When the (010) facet of Nd-Ni-Ga compound NdNiGa$_2$ (No. 65) (Ga termination above Nd) is calculated with r2SCAN meta-GGA, the vertical relaxation of surface gallium (negative towards the centre of the slab) is -0.07 Å.

When the (100) facet of B1 thorium monocarbide (ThC termination above ThC) is calculated with r2SCAN meta-GGA, the vertical relaxation of surface thorium (negative towards the centre of the slab) is -0.05 Å and the vertical relaxation of surface carbon (negative towards the centre of the slab) is -0.19 Å.

We ran r2SCAN meta-GGA on the (100) facet of cubic hafnium(IV) nitride (No. 220) (a half-occupied layer of Hf termination above 2 N) and found that its vertical relaxation of surface hafnium (negative towards the centre of the slab) is -0.18 Å.

When the (001) facet of titanium telluride TiTe$_4$ (No. 124) (a half-occupied layer of Te termination above Ti) is calculated with r2SCAN+rVV10, the vertical relaxation of surface tellurium (negative towards the centre of the slab) is 0.26 Å.

We ran r2SCAN meta-GGA on the (10-10) surface of NiCoAsO6 (P-31c) (ending in AsO2 (out of CoAsO4) over CoO2 (out of CoAsO4) and Ni2O4) and found that its vertical relaxation of surface oxygen (negative towards the centre of the slab) is 0.19 Å and its vertical relaxation of surface arsenic (negative towards the centre of the slab) is -0.38 Å.

We ran r2SCAN+rVV10 on the (110) facet of strontium tin phosphide Sr$_5$Sn$_2$P$_6$ (No. 55) (Sr termination above P, Sr and SnP$_2$) and found that its vertical relaxation of surface strontium (negative towards the centre of the slab) is -0.29 Å.

We ran r2SCAN+rVV10 on the (10-12) facet of lithium barium antimonide LiBaSb (No. 194) (LiSb termination above 2 Ba) and found that its vertical relaxation of surface lithium (negative towards the centre of the slab) is 0.01 Å and its vertical relaxation of surface antimony (negative towards the centre of the slab) is -0.27 Å.

When the (001) surface of CaBi2O6 (P42/mnm) (ending in half a plane of CaO2 over Bi) is calculated with r2SCAN meta-GGA, the vertical relaxation of surface calcium (negative towards the centre of the slab) is -0.08 Å.

We ran r2SCAN+rVV10 on the (10-10) facet of rubidium mercury selenide Rb$_6$HgSe$_4$ (No. 186) (Rb termination above 2 Rb) and found that its vertical relaxation of surface rubidium (negative towards the centre of the slab) is -0.26 Å.

We ran r2SCAN meta-GGA on the (001) facet of Ba$_2$Pd(PO$_4$)$_2$ (No. 12) (O termination above O and Ba) and found that its vertical relaxation of surface oxygen (negative towards the centre of the slab) is -0.04 Å.

When the (130) facet of silver nickel fluoride AgNiF$_3$ (No. 63) (Ag termination above F) is calculated with r2SCAN+U, the vertical relaxation of surface silver (negative towards the centre of the slab) is -0.17 Å.

We ran r2SCAN+rVV10 on the (10-1) facet of Sr$_6$Se$_5$S (No. 12) (Sr$_6$Se$_5$S termination above Sr$_6$Se$_5$S) and found that its vertical relaxation of surface strontium (negative towards the centre of the slab) is -0.06 Å, its vertical relaxation of surface selenium (negative towards the centre of the slab) is 0.04 Å and its vertical relaxation of surface sulfur (negative towards the centre of the slab) is -0.07 Å.

We ran r2SCAN meta-GGA on the (101) facet of barium osmium phosphide BaOs$_2$P$_2$ (No. 139) (a half-occupied layer of Ba termination above Os) and found that its vertical relaxation of surface barium (negative towards the centre of the slab) is -0.23 Å.

When the (010) surface of Sc2Nb3Ge4 (Pnma) (ending in Ge over Sc) is calculated with r2SCAN meta-GGA, the vertical relaxation of surface germanium (negative towards the centre of the slab) is -0.04 Å.

When the (110) surface of Rb2HgO2 (I4/mmm) (ending in Rb2HgO2 over Rb2HgO2) is calculated with r2SCAN meta-GGA, the vertical relaxation of surface rubidium (negative towards the centre of the slab) is 0.00 Å, the vertical relaxation of surface mercury (negative towards the centre of the slab) is -0.06 Å and the vertical relaxation of surface oxygen (negative towards the centre of the slab) is -0.08 Å.

We ran r2SCAN meta-GGA on the (101) facet of cesium tungstate (No. 62) (O termination above O) and found that its vertical relaxation of surface oxygen (negative towards the centre of the slab) is -0.31 Å.